First-principles data

r²SCAN on HSE06 geometries gives the C_Al–V_Al center in corundum (aluminum(III) oxide) (charge 0, spin 1, about C1 symmetry, nucleus: Al with 6 O at 1.81 to 2.05 Å, 10.75 Å from the atom with the most spin) (remark: the ground state is unsure) a quadrupole coupling constant C_Q(²⁷Al) of 5.44 MHz and a net spin within the atom's Voronoi cell of -0.006 electrons.
hybrid DFT (HSE06) gives the C_N–Ti_Al center in wurtzite aluminium nitride (charge -1, spin 1/2, about Cs symmetry, nucleus: Al with 4 N at 1.85 to 1.91 Å, 3.14 Å from the atom with the most spin, mean of 2 alike) a quadrupole coupling constant C_Q(²⁷Al) of -3.79 MHz, a η_Q of 0.61, a net spin within the atom's Voronoi cell of 0.010 electrons, a l = 0 projected spin population in the atom's PAW sphere of 0.001 electrons, a PAW-sphere p spin population of the atom of 0.002 electrons and a d contribution to the site's PAW-sphere spin magnetisation of 0.002 electrons.